First-principles data

formula, space group, case, method, remark, result
3R-MoS2, -, -0.8% biaxial strain parallel to (0001), B1WC, -, calculated energy band gap 1.67 eV
BaCu3In, I4mm, -, HSE06, without LO-TO splitting, highest-frequency Γ mode without LO–TO splitting 168 cm-1
CdCN2, R-3m, +1.6% biaxial strain in the (11-20) plane, DD-RSH-CAM, -, calculated direct band gap 4.342 eV
Sn3Ge3Si2, R3m, -, PET-OMAD-S (machine-learned potential), without LO-TO splitting, highest-frequency Γ mode without LO–TO splitting 339 cm-1
SnSi2, Imma, pressure: 1 GPa, PBEsol, -, calculated energy band gap 0.00 eV
TlSe-type InGaTe2, I4/mcm, -, HSE06, -, average volume per atom 30.7 Å^3/atom
Co2Ni2GePb, P4mm, -, LDA, -, net magnetization 0.18 μB per atom
TaMo5, P2/m, -, r2SCAN, -, shortest Ta nearest-neighbour distance 2.757 Å; longest Ta–X distance (X = first-shell neighbor) 2.760 Å
LaHfIr2, P4/mmm, -, r2SCAN, -, density of states within about 0.2 eV of the Fermi energy 0.771 states/eV per atom; mean Fermi speed 3.542 10⁵ m/s; free-carrier plasma energy averaged over all directions 4.986 eV; ω_p (basal plane) 5.041 eV; unscreened plasma frequency along c 4.873 eV; orientation-averaged ρλ product 10.55 10⁻¹⁶ Ω m²
Pt6SnPb5, R32, -1.5% biaxial strain parallel to (0001), PBEsol, -, calculated energy band gap 0.00 eV
YSc2InN4, Pmmm, -, r2SCAN, -, E_form -1.50 eV per atom
MgHfAu2, Fm-3m, -, PET-OMAD-S (machine-learned potential), -, G_Hill 40.56 GPa; Young's modulus (Voigt–Reuss–Hill average) 109.9 GPa; C11 160.8 GPa; C12 109.0 GPa; C44 54.76 GPa; ν (Hill average) 0.355
TiTa2W, P4/mmm, -, revTPSS, -, density of states within about 0.2 eV of the Fermi energy 1.387 states/eV per atom; mean Fermi speed 4.096 10⁵ m/s
HgIn2TeSe3, Cm, -, PBEsol, -, isotropic aggregate V_S 1.553 km s⁻¹; Debye temperature from elastic constants 166.2 K
BePbZn2S4, I-42m, lattice parameters set to BeHgZn2S4 values, r2SCAN, -, lowest zone-center optical phonon frequency (negative if imaginary) 21.71 cm-1
Rb2BiIO6, Fm-3m, -, evGW0@r2SCAN, -, calculated energy band gap 2.89 eV